An N atom (bonded to 1 H at 1.01 Å and 2 Si at 1.70 to 1.74 Å; 5.1 Å from the defect's centre; 2.9 Å into the amorphous Si3N4 from the other interface) at an N vacancy (charge -3; 5.8 Å into the amorphous Si3N4 from the interface) in a stack of SiO2/Si3N4 was studied in HSE06 hybrid DFT (remark: one small model of the interface; atoms move off their sites; a lower structure may be missing), where its ground-state N partial charge from intrinsic atomic orbitals equals -1.03 e.
Within HSE06 hybrid DFT, an N atom (bonded to 4 Si at 1.78 to 1.95 Å; 3.5 Å from the defect's centre; 3.5 Å into the amorphous Si3N4 from the interface at the metal face (0001) of Al0.25Ga0.75N) at an N vacancy (charge +3; 5.3 Å into the amorphous Si3N4 from the interface at the N face (000-1) of Al0.25Ga0.75N) in a stack of Si3N4 on polar-face Al0.25Ga0.75N (remark: one small model of the interface; includes a wider rearrangement of the stack; atoms move off their sites) is found to have a ground-state N partial charge from intrinsic atomic orbitals of -1.02 e.
Within HSE06 hybrid DFT, an added N atom (bonded to 2 O at 1.23 to 1.25 Å and 1 Zn at 2.21 Å; 0.9 Å into the amorphous InGaZn4O7 from the interface) at an O vacancy with added NH (charge +6; 1.6 Å into the amorphous InGaZn4O7 from the interface) in a stack of amorphous HfO2 on amorphous InGaZn4O7 (remark: one small model of the interface; includes a wider rearrangement of the stack; an unsure alignment; atoms move off their sites; the passivant doesn't stay bonded at the defect) is found to have a ground-state N partial charge from intrinsic atomic orbitals of 0.28 e.
Within HSE06 hybrid DFT, an added N atom (bonded to 2 O at 1.22 to 1.26 Å with an angle of 112°; 2.1 Å into the amorphous InGaZnO4 from the interface) at an O vacancy with added N (charge +5; 2.1 Å into the amorphous InGaZnO4 from the interface) in a stack of SiO2 on InGaZnO4 (both amorphous) (remark: one small model of the interface; includes a wider rearrangement of the stack; an unsure alignment; atoms move off their sites; the passivant doesn't stay bonded at the defect) is found to have a ground-state N partial charge from intrinsic atomic orbitals of 0.35 e.
Within HSE06 hybrid DFT, an N atom (bonded to 3 Si at 1.69 to 2.08 Å; 2.3 Å from the defect's centre; 3.1 Å into the amorphous Si3N4 from the interface at the N face (000-1) of GaN) at interstitial H (charge -1; 1.0 Å into the amorphous Si3N4 from the interface at the N face (000-1) of GaN) in a stack of Si3N4 on polar-face GaN (remark: one small model of the interface) is found to have a ground-state N partial charge from intrinsic atomic orbitals of -1.12 e.
Within HSE06 hybrid DFT, an added N atom (bonded to 1 H at 1.01 Å and 2 Si at 1.68 to 1.71 Å; 1.1 Å into the Si from the interface) at a regular Si-Si bond with added NH (charge 0; 1.2 Å into the Si from the interface) in a stack of SiO2 on Si(001) (model 3) (remark: one small model of the interface) is found to have a ground-state N partial charge from intrinsic atomic orbitals of -1.05 e.
An added N atom (bonded to 1 In at 2.07 Å and 3 Hf at 2.12 to 2.25 Å; 1.5 Å into the amorphous HfO2 from the interface) at an O vacancy with 2 N in place of 2 O beside it (charge +3; spin moment 1 μB; 1.0 Å into the amorphous In2O3 from the interface) in a stack of amorphous HfO2 on amorphous In2O3 was studied in HSE06 hybrid DFT (remark: one small model of the interface; includes a wider rearrangement of the stack; an unsure alignment; atoms move off their sites; the defect has rebonded away from its first site), where its ground-state N partial charge from intrinsic atomic orbitals equals -0.96 e.
An added N atom (bonded to 3 Si at 1.81 to 1.84 Å; 2.6 Å into the Si0.75Ge0.25 from the Si0.75Ge0.25/SiO2 interface at the channel's upper face) at N on Si's site with added H (charge 0; 3.2 Å into the Si0.75Ge0.25 from the Si0.75Ge0.25/SiO2 interface at the channel's upper face) in a stack of HfO2/SiO2 on Si0.75Ge0.25(001) strained to Si was studied in HSE06 hybrid DFT (remark: one small model of the interface; the alloy is an ordered stand-in), where its ground-state N partial charge from intrinsic atomic orbitals equals -0.96 e.
An N atom (bonded to 1 Si at 1.76 Å and 3 Ga at 1.92 to 2.02 Å; 2.0 Å from the defect's centre; 0.9 Å into the GaN from the interface) at a Ga dangling bond (backed by three N) (charge 0; spin moment 1 μB; 0.6 Å into the GaN from the interface) in a stack of SiO2 on GaN(1-100) was studied in HSE06 hybrid DFT (remark: one small model of the interface), where its ground-state N partial charge from intrinsic atomic orbitals equals -0.94 e.
An N atom (bonded to 1 N at 1.26 Å and 2 Ga at 2.01 to 2.11 Å; 1.6 Å from the defect's centre; 4.6 Å into the GaN from the interface at the Ga face (0001) of GaN) at a Ga vacancy (charge +3; 6.1 Å into the GaN from the interface at the Ga face (0001) of GaN) in a stack of Al2O3 on GaN(0001) was studied in HSE06 hybrid DFT (remark: one small model of the interface; the glass has partly ordered; atoms move off their sites), where its ground-state N partial charge from intrinsic atomic orbitals equals -0.36 e.
Within HSE06 hybrid DFT, an N atom (bonded to 1 H at 1.01 Å, 1 Al at 1.90 Å and 2 Ga at 1.97 Å; bonded to the added H; 6.4 Å into the Al0.25Ga0.75N from the interface at the N face (000-1) of Al0.25Ga0.75N) at interstitial H (charge +1; 5.4 Å into the Al0.25Ga0.75N from the interface at the N face (000-1) of Al0.25Ga0.75N) in a stack of Al2O3 on Al0.25Ga0.75N(0001) (remark: one small model of the interface; the glass has partly ordered) is found to have a ground-state N partial charge from intrinsic atomic orbitals of -0.84 e.
Within HSE06 hybrid DFT, an N atom (bonded to 3 Ga at 1.94 to 1.95 Å and 1 Ge at 2.02 Å; bonded to the added Ge; 1.6 Å into the GaN from the interface at the Ga face (0001) of GaN) at a Ga dangling bond (backed by three N) with Ge in place of the Ga (charge 0; 0.6 Å into the GaN from the interface at the Ga face (0001) of GaN) in a stack of Al2SiO5/GaN(0001) (remark: one small model of the interface) is found to have a ground-state N partial charge from intrinsic atomic orbitals of -0.84 e.